Calculated properties

| Formula | Symmetry | System | Theory | Remark | Result |
|---|---|---|---|---|---|
| adsorbate-free Si(001)-(2x1) | - | band of the rock of GeH3 bonded to Si (mixed with the motion of the slab's own bonds; 2 modes per cell) at the reacting site after the step GeH4(g) → GeH3* + H* (at the two atoms of one dimer (bare Si and bare Si)), computational cell 2.4 nm² in area | PBEsol | the product may have lower forms | harmonic wavenumber (intensity-weighted mean) 457 cm-1 |
| one N atom replacing one O atom in amorphous In-Ga-Zn oxide (In:Ga:Zn atomic ratio 2:3:1) | - | where the host O had one 1.87 Å bond to Ga and two bonds to In of 2.12 and 2.14 Å | HSE06 | a learned potential made the glass; not checked against measurements, and a related check on crystals missed; one site in one model | transition level above valence band (+1/-1) 1.97 eV |
| O substituting for N at the 180° domain wall on (10-10) in wurtzite AlN | - | zigzag IDB* under +2% biaxial strain normal to the polar axis, one defect in charge state +1 per 93 Å² of boundary | HSE06 on r2SCAN+rVV10 geometries | not checked against measurements; uncorrected for its images' field, which can attract the wall | binding energy to the wall (positive if they attract) 0.120 eV; size of its energy difference between the two domains 0.000 eV |
| first intermediate in the aqueous cleavage of the Zr-O bond of Zr(OH)3-OSi(OH)3 (a cluster model of a silicate of Zr) by HF with H3O⁺ | - | 3 further explicit waters, etchant at 1 mol/L, its parts already together, a path on which the metal first binds the new group; at this point: with the bond whole and a new group other than water on the metal | B3LYP-D4/C-PCM | - | Zr-O distance (bond to the leaving group) 1.993 Å; Zr-F distance (new bond) 1.982 Å; angle between the new bond and the bond to the leaving group 97 degrees |
| aqueous-phase silicon–nitrogen bond hydrolysis assisted by H3PO4 in silicon nitride modeled as the Si(NHSiH3)2(OH)-NHSiH3 cluster | - | 3 extra explicit H2O, [etchant] = 1 M, associative pathway | LC-ωPBE-D3(BJ)/SMD//B3LYP-D4 | this method missed its lab check; the change with temperature is unreliable; ωB97M-V's Si-N barriers are far below those from measured etch rates | log10 of the Eyring rate per bond in s⁻¹ (80 °C, 1 mol/L of etchant) 3.8; log10 of the Eyring rate per bond in s⁻¹ (160 °C, 1 mol/L of etchant) 3.3 |
| N at the Σ3 (111)[1-10] symmetric tilt grain boundary of bcc W | - | one solute per 0.70 nm² of GB, occupying the W site that is most compressed | r²SCAN | this method missed its lab check; the solute relaxes over 1 Å off that site | segregation energy from an interstitial site in bulk W (negative if bound) -1.39 eV |
| gas-phase elimination of atomic hydrogen from LuH2⁺ yielding LuH⁺ | - | - | ωB97M-V//ωB97X-D3(BJ) | not checked against measurements | dissociation energy at 0 K 2.62 eV |
| low-cristobalite SiO2 (101) facet carrying trimethylsilyloxy groups at 2.4/nm² and OH at 2.4/nm² | - | O atom (in C5H8O2; bonded to H and C; donating an H bond to O) of reacted acetylacetone (enol) (turned into C6H11O2 (with CH3 from the slab, on Si)), areal coverage of 0.61 per square nanometer | PBEsol ΔSCF on r2SCAN+rVV10 geometries | its lab check passed, but had no case like this; one of several forms of this termination; other products may be lower | core-level O 1s binding energy (from the vacuum level of the adsorbate-free surface, calibrated to one measured line) 537.19 eV; core-level O 1s binding-energy shift (relative to the substrate's own line) -0.03 eV |
| SiH2Cl2 adsorbed on Si-terminated C54-TiSi2(111) | - | - | r2SCAN+rVV10//rev-vdW-DF2 | the same calculation in rev-vdW-DF2 missed its lab check on binding energies; some starts fell apart, so it may be short-lived | harmonic free energy of adsorption at 10 Pa (200 °C) 0.71 eV; harmonic free energy of adsorption at 10 Pa (300 °C) 0.95 eV; harmonic free energy of adsorption at 10 Pa (400 °C) 1.19 eV |
| Ru(CH3C(CH)CHC(CH2)CH3)(EtCp) adsorbed on Ru(0001) | - | - | rev-vdW-DF2 | some starts fell apart, so it may be short-lived | net Bader charge on the adsorbate -0.46 e; work function change on adsorption (one adsorbate per 1.59 nm²) -1.26 eV; highest harmonic wavenumber of the adsorbate 3150 cm-1 |
| tetragonal hafnium oxide | P42/nmc | Bi substitutional on Hf, atoms exchanged with reservoirs of the pure elements | rev-vdW-DF2 with HSE06 band edges | not checked against measurements | formation energy with Fermi level in mid gap 7.32 eV; most stable charge with Fermi level in mid gap -1 e |
| perovskite compound LaScO3 | - | Pnma symmetry, zero-stress reference cell, pseudo-cubic basis c ≥ b ≥ a, single domain, fixed-cell response at 0 K | LDA | - | static permittivity along a 30.6; static permittivity along b 29.3; static permittivity along c 29.3 |
| gas-phase dissociative ionization e⁻ + SeH(OiPr) → Se(OiPr) + H⁺ + 2 e⁻ | - | - | r2SCAN-D4//ωB97X-D3(BJ) | not checked against measurements | thermochemical threshold energy at 0 K 16.46 eV |
| gaseous Si3H8 | - | name: trisilane | B2GP-PLYP-D3(BJ)//ωB97X-D3(BJ) | - | vertical ionization energy 9.93 eV; adiabatic ionization energy 9.09 eV |
| gas-phase Ru(CO)(PF3) fragmentation yielding Ru(PF3) and CO | - | - | CCSD(T)//ωB97X-D3(BJ) | not checked against measurements; some of this molecule's thresholds have a large triples correction; a ground state's spin is unsure | bond dissociation energy at 0 K 1.98 eV |
| the third intermediate in the aqueous cleavage of the Si-Si bond of Si(SiH3)F2-SiH3 (a cluster model of silicon) by HF2⁻ | - | 3 further explicit waters, etchant at 1 mol/L, associative path; at this point: with the bond broken and a new group on the center | B3LYP-D4/C-PCM | - | Si-Si distance (bond to the leaving group) 5.186 Å |
| CH2OH_ads → HCHO_ads + H_ads on silicon-terminated CoSi2(111) | - | - | optB88-vdW//rev-vdW-DF2 | not checked against measurements | reaction energy (each species adsorbed separately) -0.38 eV |
| amorphous In-Ga-Zn oxide (In:Ga:Zn = 2:1:2) | - | defect-free | HSE06 on r2SCAN geometries | such values missed their lab check; a learned potential made the glass | mean size of the quadrupole coupling C_Q of ¹⁷O (mean over 4 quenched samples) 3.32 MHz; mean size of the quadrupole coupling C_Q of ¹⁷O (lowest of 4 quenched samples) 3.18 MHz; mean size of the quadrupole coupling C_Q of ¹⁷O (highest of 4 quenched samples) 3.53 MHz; scatter (1σ) of the mean size of the quadrupole coupling C_Q of ¹⁷O (over 4 quenched samples) 0.15 MHz; mean size of the quadrupole coupling C_Q of ⁶⁷Zn (mean over 4 quenched samples) 22.2 MHz; mean size of the quadrupole coupling C_Q of ⁶⁷Zn (lowest of 4 quenched samples) 20.0 MHz |
| orthorhombic CoYGe2 | Cmcm | r²SCAN geometry, c < a < b setting | HSE06 + Boltzmann transport with a constant relaxation time | the same calculation in r2SCAN missed its lab check on Hall coefficients for a constant mean free path; so anisotropic that a polycrystal's value can lie far from the mean | ordinary weak-field Hall coefficient at 295 K (negative if electron-like) (field along a) 2.54 ×10⁻¹⁰ m³/C; ordinary weak-field Hall coefficient at 295 K (negative if electron-like) (field along b) 0.714 ×10⁻¹⁰ m³/C; ordinary weak-field Hall coefficient at 295 K (negative if electron-like) (field along c) 0.188 ×10⁻¹⁰ m³/C; ordinary weak-field Hall coefficient at 295 K (negative if electron-like) (averaged over directions) 1.15 ×10⁻¹⁰ m³/C |
| amorphous In-Ga-Zn-O (In:Ga:Zn = 2:1:1) | - | In atom (with a share of the trapped electrons; neighbours O at 2.08, 2.09 and 2.17 Å; nearest metal Zn at 2.86 Å; 1.47 Å from the defect) at an O vacancy (charge 0; the missing O was bonded to 1 In, 1 Ga and 2 Zn; nearest metals In at 1.5 Å, Ga at 1.8 Å, Zn at 1.8 Å, Zn at 2.8 Å and Ga at 3.7 Å) | r²SCAN | such values missed their lab check, which had only other elements; a learned potential made the glass | quadrupole coupling C_Q of ¹¹⁵In 285 MHz; field-gradient asymmetry η 0.49 |
| a-GeO2 | - | reaction Ge-O + HF → Ge-F + H-O of one molecule with one Ge-O bond, scissile bond of 1.77 Å chosen to give a low-energy product, attacked Ge center 4-fold coordinated by O, departing O 2-fold by Ge with a bond angle of 114° | PBE0-D3(BJ) on r2SCAN+rVV10 geometries | a learned potential made the glass | calculated gap of the cell at Γ (before the molecule comes) 5.71 eV; calculated gap of the cell at Γ (with the molecule beside it, before it reacts) 5.28 eV; calculated gap of the cell at Γ (at the transition state) 5.67 eV; calculated gap of the cell at Γ (in the product) 5.40 eV |
| amorphous InGaZnO4 | - | In atom (neighbours O at 2.07, 2.08, 2.16, 2.21 and 2.29 Å; nearest metal Zn at 3.01 Å; 4.02 Å from the defect) at an O vacancy (charge +1; the missing O was bonded to 2 In and 2 Zn; nearest metals Zn at 1.9 Å, In at 2.1 Å, In at 2.4 Å, Ga at 3.0 Å and Zn at 3.4 Å) | r²SCAN | a learned potential made the glass; it may ionize in a larger cell; this form is never the stable one in HSE06 | net s spin on the atom (in its PAW sphere) 0.005 electrons; net p spin on the atom (in its PAW sphere) 0.000 electrons; net d spin on the atom (in its PAW sphere) 0.000 electrons |
| amorphous In-Ga-Zn-O (In:Ga:Zn = 2:1:3) | - | O atom (bonded to 3 In and 1 Zn; 3.30 Å from the defect) at an O vacancy (charge 0; the missing O was bonded to 1 In and 2 Zn; nearest metals In at 1.2 Å, Zn at 2.3 Å, Zn at 2.4 Å, In at 3.0 Å and Zn at 3.1 Å) | r²SCAN | such values missed their lab check; a learned potential made the glass; includes a lasting rearrangement of the glass | quadrupole coupling C_Q of ¹⁷O 5.33 MHz; field-gradient asymmetry η 0.31 |
| wurtzite zinc oxide | - | oxygen divacancy, charge +1, spin 1/2, about C1 symmetry, nucleus: Zn with 3 O at 1.94 to 1.95 Å, with the most spin | HSE06 | this charge is never the stable one; the isotropic part lacks core polarization | isotropic ⁶⁷Zn hyperfine coupling a 101 MHz; axial ⁶⁷Zn hyperfine coupling b (A∥ = a + 2b) 6.49 MHz |